Task: estimate the phonons alone in PBEsol, with the spins held in order, at 300 K result for L12 FeNi₃ (Pm3̄m).
Answer: phonon-limited mean free path of electrons at 300 K 66.3 nm and phonon-limited resistivity at 300 K 2.05 μΩ cm

Q: What does r2SCAN, from the Fermi surface give for CrB-type YSi (Cmcm)?
A: The mean plasma frequency is 3.80 eV.

Q: What does r2SCAN+rVV10 give for W₃Se₅S (C2/m)?
A: The magnetic moment is 0.0 μB per atom.

Task: estimate the r2SCAN with the coupling to phonons result for Li4BaPd2 (P42/mnm).
Answer: Sommerfeld coefficient γ in r2SCAN, with any correction for spin-orbit coupling 6.91 mJ/(mol K²)

Q: What does linear response in r2SCAN give for Nb₂O₃ (C2/c)?
A: The electron-phonon coupling λ is 0.27.

Task: estimate the r2SCAN with the coupling to phonons result for LaMg₄Cu (P6̄2m).
Answer: Sommerfeld coefficient γ in r2SCAN, with any correction for spin-orbit coupling 11.73 mJ/(mol K²)

Task: estimate the r2SCAN with the coupling to phonons result for NaBaNb2O6 (P4/mmm).
Answer: Sommerfeld coefficient γ in r2SCAN, with any correction for spin-orbit coupling 5.29 mJ/(mol K²)

Task: estimate the Boltzmann equation in r2SCAN+rVV10, with Mg's mass set to 112.4 result for MgBeTe2 (I-42d) (temperature: 300, mass of: Mg, mass: 112.4).
Answer: share of the lattice thermal conductivity that is tunnelling between modes at 300 K by the Boltzmann equation in r2SCAN, with one element's mass changed 1.00 %, share of the heat-carrying phonons' scattering that is by four-phonon collisions at 300 K by the Boltzmann equation in r2SCAN, with one element's mass changed 9.0 %, free path beyond which half of the heat is carried at 300 K by the Boltzmann equation in r2SCAN, with one element's mass changed 116.3 nm, lattice thermal conductivity along a at 300 K by the Boltzmann equation in r2SCAN, with one element's mass changed 7.76 W/(m K), lattice thermal conductivity along b at 300 K by the Boltzmann equation in r2SCAN, with one element's mass changed 7.76 W/(m K) and lattice thermal conductivity along c at 300 K by the Boltzmann equation in r2SCAN, with one element's mass changed 6.49 W/(m K)

Task: estimate the HSE06 result for MgTa₂O₆ (Pbcn).
Answer: electronic permittivity 3.97, lowest optical vibration at Γ 61 cm⁻¹ and highest vibration at Γ, with the longitudinal shift 925 cm⁻¹

Q: What does r2SCAN give for the (102) surface plane of Cd₃ZnSe₄ (I4̄2m)?
A: The ionization energy is 5.9 eV.

Task: estimate the r2SCAN result for the (210) surface plane of OsSi (Pm3̄m).
Answer: work function 4.8 eV

Q: What does r2SCAN give for Hf₂Pd (I4/mmm)?
A: The formation energy is -0.5 eV per atom.

Q: What does r2SCAN give for the (021) surface of Hf2ZrO (Cc)?
A: The surface energy is 1.9 J/m².

Q: What does r2SCAN give for LaBiO3 (R3c)?
A: The volume is 17 Å³ per atom.

Task: estimate the r2SCAN+U result for Cu₁₁V₆O₂₆ (P1̄) (remark: without scattering by spins).
Answer: lattice thermal conductivity along a at 300 K by the Boltzmann equation in r2SCAN+U 2.03 W/(m K), lattice thermal conductivity along b at 300 K by the Boltzmann equation in r2SCAN+U 1.58 W/(m K), lattice thermal conductivity along c at 300 K by the Boltzmann equation in r2SCAN+U 2.40 W/(m K), lattice thermal conductivity in its best direction at 300 K by the Boltzmann equation in r2SCAN+U 2.46 W/(m K) and mean lattice thermal conductivity with one isotope of each element at 300 K by the Boltzmann equation in r2SCAN+U 1.97 W/(m K)

Task: estimate the PBEsol result for K₄Hf₅O₁₂ (P3̄m1).
Answer: root-mean-square radius of the self-trapped hole 1.97 Å and hole self-trapping energy by the polaron equations 0.48 eV